DFT results

According to PBEsol+DMFT, Ti₂V₂N [P4/mmm] has a largest lasting moment of a d shell in the paramagnet of 0.618 μB, a largest instantaneous moment of a d shell of 2.124 μB and a mass enhancement of the quasiparticles of 1.427.
According to PBEsol+DMFT, RhPdGa [I4mm] has a largest lasting moment of a d shell in the paramagnet of 0.079 μB, a largest instantaneous moment of a d shell of 1.199 μB and a mass enhancement of the quasiparticles of 1.141.
According to PBEsol+DMFT, the V_In⁰ defect (12-fold site) in CaMnIn₅ [P4/mmm] (28-atom cell) has a largest lasting moment of a d shell in the paramagnet of 3.236 μB and a largest instantaneous moment of a d shell of 3.429 μB.
At the PBEsol+DMFT level, Nb₃W₃PtAl [R3] shows a largest lasting moment of a d shell in the paramagnet of 0.142 μB, a largest instantaneous moment of a d shell of 1.722 μB and a mass enhancement of the quasiparticles of 1.057.
At the PBEsol+DMFT level, the Ga_Al defect (13-fold site) in φ-Mn₃Al₁₀ (1 in 20) shows a largest lasting moment of a d shell in the paramagnet of 1.054 μB and a largest instantaneous moment of a d shell of 2.171 μB.
According to PBEsol+DMFT, Ba3NiGe2O8 [P-3m1] has a largest lasting moment of a d shell in the paramagnet of 1.887 μB and a largest instantaneous moment of a d shell of 1.918 μB.
According to PBEsol+DMFT, VWB2 [Amm2] has a largest lasting moment of a d shell in the paramagnet of 0.123 μB, a largest instantaneous moment of a d shell of 1.752 μB and a mass enhancement of the quasiparticles of 1.121.
According to PBEsol+DMFT, Sr₂Rh₂GeSi [P4mm] has a largest lasting moment of a d shell in the paramagnet of 0.000 μB and a largest instantaneous moment of a d shell of 1.145 μB.
At the PBEsol+DMFT level, the (10-11) surface plane of VNi₆Ge₆ [P6/mmm] (7.5 Å film) (remark: doubtful: the result may owe much to the strain of another method's geometry) shows a largest lasting moment of a d shell in the paramagnet of 2.091 μB and a largest instantaneous moment of a d shell of 2.691 μB.
According to PBEsol+DMFT, W substituting for Cr in CrPtPdNi [F222] (1 in 8) has a largest lasting moment of a d shell in the paramagnet of 3.420 μB and a largest instantaneous moment of a d shell of 3.682 μB.
According to PBEsol+DMFT, NbZnGa [P4/nmm] has a largest lasting moment of a d shell in the paramagnet of 0.070 μB, a largest instantaneous moment of a d shell of 1.750 μB and a mass enhancement of the quasiparticles of 1.107.
According to PBEsol+DMFT, the (010) surface plane of CrZrTaC₃ [Imm2] (6.7 Å film) has a largest lasting moment of a d shell in the paramagnet of 1.869 μB and a largest instantaneous moment of a d shell of 2.528 μB.